Tl2AgF7 (Cmmm) | r²SCAN | E_f -1.78 eV/atom
Li₃Tb₂SbS₆ (C2/m) | r²SCAN | E_f -1.66 eV/atom
Ca₅Pt₄Au (P4/mmm) | r²SCAN | E_f -0.92 eV/atom
Cr₄RhPd (F4̄3m) | r²SCAN | E_f 0.23 eV/atom
Zr6Zn5In (Immm) | r²SCAN | E_f -0.30 eV/atom
In2ThCl6 (P21/c) | r²SCAN+rVV10 | E_f -1.84 eV/atom
LiNd5S8 (I-4) | r²SCAN | E_f -2.29 eV/atom
Rh3CuZn4 (I4/mmm) | r²SCAN | E_f -0.41 eV/atom
YSnF7 (P21) | r²SCAN | E_f -3.51 eV/atom
CsRuH₂Cl₈ (C2/m) | r²SCAN+rVV10 | E_f -0.98 eV/atom
ZrNi₄Si₂ (P4₂/mnm) | r²SCAN | E_f -0.67 eV/atom
AlPu3S6 (Cmc21) | r²SCAN | E_f -1.95 eV/atom